gas-phase dissociative ionization e⁻ + isoprene → CH3CCH2 + C2H3⁺ + 2 e⁻, parent molecule: 2-methyl-1,3-butadiene; PBE0-D3(BJ)//ωB97X-D3(BJ); thermochemical onset at 0 K 13.39 eV
gas-phase dissociative electron attachment e⁻ + InMe2(NEtMe) → InMe(NEtMe) + CH3⁻; PBE0-D3(BJ)//ωB97X-D3(BJ) (remark: not checked against measurements); thermochemical onset at 0 K 2.68 eV
reaction LaCl2I(g) + e⁻ → LaClI⁺(g) + Cl⁻(g) + e⁻; B2GP-PLYP-D3(BJ)//ωB97X-D3(BJ) (remark: not checked against measurements); thermochemical onset at 0 K 7.61 eV
gas-phase negative ion formation via e⁻ + RhHF2 → RhF2⁻ + H; B2GP-PLYP-D3(BJ)//ωB97X-D3(BJ) (remark: not checked against measurements); thermochemical onset at 0 K -0.66 eV
gas-phase ion-pair formation e⁻ + SnCl2(OEt) → SnCl(OEt)⁺ + Cl⁻ + e⁻; ωB97M-V//ωB97X-D3(BJ) (remark: not checked against measurements); thermochemical onset at 0 K 7.39 eV
dissociative (e,2e) reaction of gas-phase ReO2F2 leading to neutral ReO2F and the F⁺ ion; ωB97M-V//ωB97X-D3(BJ) (remark: not checked against measurements); thermochemical onset at 0 K 21.61 eV
gas-phase ion-pair formation e⁻ + NMe2Pr → nPr⁺ (rearranged) + NMe2⁻ + e⁻, parent molecule: N,N-dimethylpropylamine; ωB97M-V//ωB97X-D3(BJ) (remark: not checked against measurements); thermochemical onset at 0 K 9.89 eV
electron-impact ion-pair formation from gas-phase Ge(SH) giving Ge⁺ + SH⁻; CCSD(T)//ωB97X-D3(BJ) (remark: not checked against measurements); thermochemical onset at 0 K 8.81 eV
gas-phase negative ion formation via e⁻ + GeH2(OH) → GeH(OH)⁻ + H; ωB97M-V//ωB97X-D3(BJ) (remark: not checked against measurements); thermochemical onset at 0 K 1.21 eV
gas-phase dissociative electron attachment e⁻ + Si(NHtBu) → Si + NHtBu⁻; r²SCAN-D4//ωB97X-D3(BJ) (remark: not checked against measurements); thermochemical onset at 0 K 3.44 eV
gas-phase ion-pair dissociation e⁻ + CF3CH2 → CF3CH⁺ (rearranged) + H⁻ + e⁻, parent molecule: 2,2,2-trifluoroethyl radical; PBE0-D3(BJ)//ωB97X-D3(BJ) (remark: not checked against measurements); thermochemical onset at 0 K 11.67 eV
gas-phase dissociative electron attachment e⁻ + WF5(NEt2) → WF5 + NEt2⁻; B2GP-PLYP-D3(BJ)//ωB97X-D3(BJ) (remark: not checked against measurements); thermochemical onset at 0 K 2.73 eV
gas-phase dissociative ionization e⁻ + GeMe3(NH2) → GeMe2(NH2) + CH3⁺ + 2 e⁻; CCSD(T)//ωB97X-D3(BJ) (remark: not checked against measurements); thermochemical onset at 0 K 13.19 eV
gas-phase dissociative ionization e⁻ + MoO2(OEt) → MoO(OEt) + O⁺ + 2 e⁻; PBE0-D3(BJ)//ωB97X-D3(BJ) (remark: not checked against measurements); thermochemical onset at 0 K 19.97 eV
dissociative electron attachment to gas-phase SnCl3(OSiH3) forming SiH3O⁻ and SnCl3; PBE0-D3(BJ)//ωB97X-D3(BJ) (remark: not checked against measurements); thermochemical onset at 0 K 0.54 eV
the gas-phase ion-pair formation e⁻ + BClBr2 → BClBr⁺ + Br⁻ + e⁻; CCSD(T)//ωB97X-D3(BJ) (remark: not checked against measurements); thermochemical onset at 0 K 8.17 eV
gas-phase dissociative electron attachment e⁻ + dmae → (CH3)2NCH2CH2⁻ + O, parent molecule: 2-dimethylaminoethoxyl radical; CCSD(T)//ωB97X-D3(BJ) (remark: not checked against measurements); thermochemical onset at 0 K 3.65 eV
gas-phase negative ion formation via e⁻ + RuOF4 → RuF4⁻ + O; ωB97M-V//ωB97X-D3(BJ) (remark: not checked against measurements; unsure, as CCSD(T) disagrees); thermochemical onset at 0 K -1.37 eV
gas-phase dissociative ionization e⁻ + EtCOOH → CH3CH2CO2 + H⁺ + 2 e⁻, parent molecule: propionic acid; CCSD(T)//ωB97X-D3(BJ); thermochemical onset at 0 K 18.29 eV
gas-phase dissociative electron attachment e⁻ + Ge(OH)(OiPr) → Ge(OH) + OiPr⁻; r²SCAN-D4//ωB97X-D3(BJ) (remark: not checked against measurements); thermochemical onset at 0 K 2.24 eV
SOBr⁺ + O + 2e⁻ channel in electron ionization of gaseous SO2Br; ωB97M-V//ωB97X-D3(BJ) (remark: not checked against measurements); thermochemical onset at 0 K 13.06 eV
gas-phase ion-pair formation e⁻ + hmds → (CH3)2SiNSi(CH3)3⁺ + CH3⁻ + e⁻, parent molecule: bis(trimethylsilyl)aminyl radical; r²SCAN-D4//ωB97X-D3(BJ) (remark: not checked against measurements); thermochemical onset at 0 K 9.22 eV
the gas-phase dissociative ionization e⁻ + SiF(NMe2) → SiF + NMe2⁺ + 2 e⁻; ωB97M-V//ωB97X-D3(BJ) (remark: not checked against measurements; a ground state's spin is unsure; the ion is taken intact, though it has a lower isomer); thermochemical onset at 0 K 13.03 eV
the gas-phase ion-pair formation e⁻ + Sn(NH2)2 → Sn(NH2)⁺ + NH2⁻ + e⁻; PBE0-D3(BJ)//ωB97X-D3(BJ) (remark: not checked against measurements); thermochemical onset at 0 K 9.21 eV